Calculations on (2,4-dimethylpentadienyl)(ethylcyclopentadienyl)ruthenium adsorbed on α-cristobalite SiO2(101) with 2.4 OSiMe3 and 2.4 OH per nm² (intact molecule, surface coverage 0.61 nm^-2) with rev-vdW-DF2//r2SCAN+rVV10 (remark: not checked against measurements; distant slab atoms move, so it may depend on the cell's size; one of several forms of this termination) yield an electronic adsorption energy ΔE_ads, exothermic negative of -0.51 eV.

With r2SCAN+rVV10, we obtain for atomic H adsorbed on hydroxylated α-Al2O3(1-102), with 4.1 terminal OH and 4.1 bridging OH per nm² (coverage 0.82 per nm²) (remark: not checked against measurements) an electronic adsorption energy ΔE_ads, exothermic negative of -0.76 eV and an adsorption energy referenced to half a gas-phase H2 molecule of 1.58 eV.

Calculations on ZrCl4 adsorbed on Si(100)-(2×1), with one Cl on each dimer atom (coverage 0.85 per nm², intact) with rev-vdW-DF2//r2SCAN+rVV10 (remark: not checked against measurements) yield an electronic adsorption energy ΔE_ads, exothermic negative of -0.30 eV.

With RPA+rSE@PBEsol//r2SCAN+rVV10, we obtain for H2O adsorbed on hydroxylated m-HfO2(-111), 2.3 terminal + 2.3 bridging OH nm⁻² (intact molecule, surface coverage 0.76 nm^-2) (remark: not checked against measurements) an electronic adsorption energy ΔE_ads, exothermic negative of -1.36 eV.

With RPA@PBEsol//r2SCAN+rVV10, we obtain for pyridine adsorbed on β-Si3N4(0001) with 6.0 F and 6.0 NH per nm² (intact molecule, surface coverage 0.67 nm^-2) (remark: not checked against measurements) an electronic adsorption energy ΔE_ads, exothermic negative of -0.38 eV.

With rev-vdW-DF2, we obtain for ZrCp(NMe2)3 adsorbed on Ir(111), with a quarter layer of O in fcc hollows (2×2) (coverage 0.98 per nm², intact) (remark: not checked against measurements) an electronic adsorption energy ΔE_ads, exothermic negative of -2.00 eV.

With optB88-vdW//rev-vdW-DF2, we obtain for cyclo[CH2CH2CH2CHCH] adsorbed on Ni/Si-terminated NiSi(010) (axes b < a < c) (remark: the same calculation in rev-vdW-DF2 missed its lab check) an adsorbate binding energy (negative = attractive) of -1.93 eV and a formation energy referenced to gas-phase CH4 and H2 of 2.87 eV.

Calculations on Sn(NMe2)4 adsorbed on bare cubic TaN(100), distorted (intact molecule, surface coverage 0.65 nm^-2) with r2SCAN+rVV10 (remark: this method missed its lab check; the thin slab distorts; the surface is metastable, as it has a lower form; at best metastable, as a reacted form is lower in r2SCAN+rVV10) yield an electronic adsorption energy ΔE_ads, exothermic negative of -3.59 eV.

Calculations on trisilylamine adsorbed on Ru(0001), with a quarter layer of O in hcp hollows (2×2) (intact molecule, surface coverage 0.99 nm^-2) with rev-vdW-DF2 (remark: not checked against measurements; at best metastable, as a reacted form is lower in r2SCAN+rVV10) yield an electronic adsorption energy ΔE_ads, exothermic negative of -1.33 eV.

With r2SCAN+rVV10//rev-vdW-DF2, we obtain for H2 adsorbed on Mo(110) precovered with 2.3 PhEt per nm² (1.75 nm² cell, PhEt: ethylbenzene) (remark: the same calculation in rev-vdW-DF2 missed its lab check on clean surfaces; it may split as it lands) an adsorbate binding energy (negative = attractive) of -0.53 eV.

With RPBE-D3//r2SCAN+rVV10, we obtain for EtOH adsorbed on Ge(100)-(2×1), with one Cl on each dimer atom (intact molecule, surface coverage 0.78 nm^-2) (remark: not checked against measurements) an electronic adsorption energy ΔE_ads, exothermic negative of -0.29 eV.

With r2SCAN+rVV10, we obtain for Ta(NMe2)5 adsorbed on bare rutile TiO2(110) (intact molecule, surface coverage 0.87 nm^-2) (remark: not checked against measurements; the gap nearly closes, so it's sensitive to the cell and method; depends on the slab's thickness) an electronic adsorption energy ΔE_ads, exothermic negative of -1.18 eV.